{"compound": "SnBS3", "space_group": "P2_1/c", "system": "negative charge carriers (e⁻)", "method": "HSE06 with spin–orbit coupling", "Seebeck coefficient at 900 K (doping 1e+18 per cm³) [μV/K]": -648, "Seebeck coefficient at 900 K (doping 1e+19 per cm³) [μV/K]": -450, "Seebeck coefficient at 900 K (doping 1e+20 per cm³) [μV/K]": -257, "Seebeck coefficient at 900 K (doping 1e+21 per cm³) [μV/K]": -95}
{"compound": "W3Se2S4", "space_group": "P3m1", "system": "hole transport", "method": "r²SCAN with spin–orbit coupling", "remark": "The undoped crystal's own electrons and holes change the coefficient by 10 μV/K or more up to 10¹⁹ per cm³ at 900 K, and the second set's often at heavier doping and lower temperature too. Those values hang on the gap, and on giving electrons and holes the same relaxation time. r2SCAN usually makes a gap too narrow. HSE06 gives these bands a gap of 1.06 eV", "Seebeck coefficient at 900 K (doping 1e+18 per cm³) [μV/K]": 140, "Seebeck coefficient at 900 K (doping 1e+19 per cm³) [μV/K]": 361, "Seebeck coefficient at 900 K (doping 1e+20 per cm³) [μV/K]": 190, "Seebeck coefficient at 900 K (doping 1e+21 per cm³) [μV/K]": 91}
{"compound": "BeAlB", "space_group": "F-43m", "system": "negative charge carriers (e⁻)", "method": "HSE06 with spin–orbit coupling", "Seebeck coefficient at 900 K (doping 1e+18 per cm³) [μV/K]": 5, "Seebeck coefficient at 900 K (doping 1e+19 per cm³) [μV/K]": -45, "Seebeck coefficient at 900 K (doping 1e+20 per cm³) [μV/K]": -170, "Seebeck coefficient at 900 K (doping 1e+21 per cm³) [μV/K]": -68}
{"compound": "iridarsenite (IrAs2)", "system": "negative charge carriers (e⁻)", "method": "HSE06 with spin–orbit coupling", "Seebeck coefficient at 900 K (doping 1e+18 per cm³) [μV/K]": -734, "Seebeck coefficient at 900 K (doping 1e+19 per cm³) [μV/K]": -566, "Seebeck coefficient at 900 K (doping 1e+20 per cm³) [μV/K]": -371, "Seebeck coefficient at 900 K (doping 1e+21 per cm³) [μV/K]": -192}
{"compound": "orthorhombic LaGaO3", "system": "negative charge carriers (e⁻)", "method": "HSE06 with spin–orbit coupling", "Seebeck coefficient at 900 K (doping 1e+18 per cm³) [μV/K]": -535, "Seebeck coefficient at 900 K (doping 1e+19 per cm³) [μV/K]": -339, "Seebeck coefficient at 900 K (doping 1e+20 per cm³) [μV/K]": -158}
{"compound": "ScF3", "space_group": "P6/mmm", "system": "negative charge carriers (e⁻)", "method": "HSE06 with spin–orbit coupling", "Seebeck coefficient at 900 K (doping 1e+18 per cm³) [μV/K]": -809, "Seebeck coefficient at 900 K (doping 1e+19 per cm³) [μV/K]": -610, "Seebeck coefficient at 900 K (doping 1e+20 per cm³) [μV/K]": -412, "Seebeck coefficient at 900 K (doping 1e+21 per cm³) [μV/K]": -215}
{"compound": "Pb2O3", "space_group": "P2_1/c", "system": "negative charge carriers (e⁻)", "method": "HSE06 with spin–orbit coupling", "Seebeck coefficient at 900 K (doping 1e+18 per cm³) [μV/K]": -707, "Seebeck coefficient at 900 K (doping 1e+19 per cm³) [μV/K]": -508, "Seebeck coefficient at 900 K (doping 1e+20 per cm³) [μV/K]": -310, "Seebeck coefficient at 900 K (doping 1e+21 per cm³) [μV/K]": -115}
{"compound": "La3TiP5", "space_group": "P6_3/mcm", "system": "negative charge carriers (e⁻)", "method": "r²SCAN with spin–orbit coupling", "remark": "The undoped crystal's own electrons and holes change the coefficient by 10 μV/K or more up to 10²¹ per cm³ at 300 K, up to 10²¹ at 600 K and up to 10²¹ at 900 K, and the second set's often at heavier doping and lower temperature too. Those values, of which some even have their sign reversed, hang on the overlap, and on giving electrons and holes the same relaxation time. r2SCAN can close a real gap. HSE06 gives these bands no gap", "Seebeck coefficient at 900 K (doping 1e+18 per cm³) [μV/K]": 25, "Seebeck coefficient at 900 K (doping 1e+19 per cm³) [μV/K]": 25, "Seebeck coefficient at 900 K (doping 1e+20 per cm³) [μV/K]": 25, "Seebeck coefficient at 900 K (doping 1e+21 per cm³) [μV/K]": 29}